DFT results

| crystal | symmetry | system | theory | result |
|---|---|---|---|---|
| EuPd2Al3 | P6/mmm | (30-31) surface | r2SCAN | surface energy 1.26 J/m2 |
| Ti7WCo16Ge8 | Fm-3m | - | r2SCAN | largest atomic moment 1.27 μB; magnetisation 0.53 T; size of the spin polarisation at Fermi level 100 %; lead of parallel spins over the best other order 160 meV per magnetic atom |
| GeAs4Te7 | P-3m1 | - | r2SCAN | volume 28.9 Å³/atom |
| rhombohedral BaSn2P2 | No. 166 | - | r2SCAN | density 5.20 g/cm³; energy above competing phases 25 meV/atom; cohesive energy 3.65 eV/atom |